DFT results

With r²SCAN on r²SCAN+rVV10 geometries, we obtain for the reaction Si-Si + H2 → Si-H + H-Si of one molecule with one Si-Si bond in a-SiC:H with 42 at.% H (modeled as Si40C44H60) (at one 2.49 Å bond picked for a low product, with the attacked Si bonded to 3 C and 1 Si, and the leaving Si to 1 H, 2 C and 1 Si at angles of 96°, 107° and 119° to the bond) (remark: barely checked against measurements; the glass is a bond-switching model; other bonds change too; probably about 0.2 eV too low, to judge by coupled cluster on molecules) a transition-state energy (relative to the free gas and the empty glass) of 2.03 eV and an activation barrier (from the molecule's lowest state beside the bond) of 0.80 eV. Calculations on the reaction N-[C6H12BO2]* + MoCl5 → N-MoCl4* + [C6H12BO2]Cl at a full inhibitor layer of pinacolborane (bound by HBpin + H* → BC6H12O2* + H2; 1.7 per nm²) on amorphous Si3N4 with surface densities of 4.3 NH2 and 4.3 NH per nm² (1.16 nm² of surface per supercell) with optB88-vdW//r²SCAN+rVV10 (remark: not checked against measurements; its edge-sharing tetrahedra may be unusually reactive; one patch of a glass that a learned potential made; the slab has a lower form) yield a transition-state energy (relative to the separated reactants) of 1.07 eV, an activation barrier (from the adsorbed state) of 2.17 eV, a reaction energy (from the separated reactants to the adsorbed products) of -0.49 eV and a reaction energy (from the separated reactants to the separated products) of 0.06 eV. Calculations on the reaction Ru(tmm)(CO)3 → Ru(tmm)(CO)3* (between the inhibitors; Ru(tmm)(CO)3 = tricarbonyl(trimethylenemethane)ruthenium) at a full inhibitor layer of isopropanol (bound by iPrOH → C3H7O* + ½ H2; 3.8 per nm²) on bare Ru(0001) surface (1.57 nm² of surface per supercell) with optB88-vdW//r²SCAN+rVV10 (remark: not checked against measurements; the top may be a constrained point on the way into the layer) yield a transition-state energy (relative to the separated reactants) of 0.87 eV and an activation barrier (from the adsorbed state) of 1.47 eV. Calculations on the reaction O-H* + Ru(tmm)(CO)3 → O-Ru(CO)3(tmm·H)* (Ru(tmm)(CO)3 = tricarbonyl(trimethylenemethane)ruthenium) at a full inhibitor layer of butanoic acid (bound by nPrCOOH + OH* → C4H7O2* + H2O; 3.4 per nm²), less one molecule per cell, on amorphous SiO2 with 4.1 OH per nm² (1.45 nm² cell) with rev-vdW-DF2//r²SCAN+rVV10 (remark: not checked against measurements; an unconfirmed saddle; one patch of a glass that a learned potential made; the slab has a lower form) yield a transition-state energy (relative to the separated reactants) of 0.47 eV, an activation barrier (from the adsorbed state) of 1.02 eV and a shift of the transition-state energy by the inhibitor (inhibited less uninhibited surface, each at its best site) of 0.24 eV. Calculations on the reaction O-H* + MoCl5 → O-MoCl4* + HCl at a full inhibitor layer of acetylacetone (enol) (bound by Hacac + OH* → C5H7O2* + H2O; 3.3 per nm²), less one molecule per cell, on amorphous HfO2 with 6.7 OH/nm² (1.19 nm² of surface per supercell) with HSE06-D3(BJ)//r²SCAN+rVV10 (remark: not checked against measurements; one patch of a glass that a learned potential made) yield a transition-state energy (relative to the separated reactants) of -0.53 eV, a shift of the transition-state energy by the inhibitor (inhibited less uninhibited surface, each at its best site) of 1.83 eV, a reaction energy (from the separated reactants to the adsorbed products) of -1.69 eV and a reaction energy (from the separated reactants to the separated products) of -1.63 eV. With optB88-vdW//r²SCAN+rVV10, we obtain for the reaction O-H* + MoF6 → O-MoF5* + HF at a full inhibitor layer of (dimethylamino)trimethylsilane (bound by SiMe3(NMe2) + H* → SiC3H9* + C2H7N; 2.7 per nm²), less one molecule per cell, on amorphous Al2O3 with 7.2 OH/nm² (1.11 nm² of surface per supercell) (remark: not checked against measurements; one patch of a glass that a learned potential made; the slab has a lower form) a transition-state energy (relative to the separated reactants) of -0.30 eV, an activation barrier (from the adsorbed state) of 0.66 eV, a shift of the transition-state energy by the inhibitor (inhibited less uninhibited surface, each at its best site) of 0.63 eV, a reaction energy (from the separated reactants to the adsorbed products) of -1.59 eV and a reaction energy (from the separated reactants to the separated products) of -1.21 eV. Calculations on the reaction Hf(MeCp)2Me(OMe) → C14H19HfO* + H* (by C-H scission; Hf(MeCp)2Me(OMe) = methoxo(methyl)bis(methylcyclopentadienyl)hafnium) at a full inhibitor layer of aniline (bound by aniline → C6H6N* + ½ H2; 2.0 per nm²) on bare W(110) surface (1.48 nm² of surface per supercell) with optB88-vdW//r²SCAN+rVV10 (remark: not checked against measurements) yield a transition-state energy (relative to the separated reactants) of -0.30 eV, an activation barrier (from the adsorbed state) of 0.90 eV, a shift of the transition-state energy by the inhibitor (inhibited less uninhibited surface, each at its best site) of 1.94 eV and a reaction energy (from the separated reactants to the adsorbed products) of -0.93 eV. Calculations on the reaction RuCp2 → C10H9Ru* + H* (by C-H scission, on the surface's metal atoms; RuCp2 = bis(cyclopentadienyl)ruthenium) at a full inhibitor layer of acetic acid (bound by AcOH → C2H3O2* + ½ H2; 5.6 per nm²) on clean TiN(100) (1.78 nm² of surface per supercell) with r²SCAN+rVV10 (remark: not checked against measurements; from a constrained structure, not a true saddle) yield a transition-state energy (relative to the separated reactants) of 4.38 eV, an activation barrier (from the adsorbed state) of 4.93 eV and a shift of the transition-state energy by the inhibitor (inhibited less uninhibited surface, each at its best site) of 3.64 eV.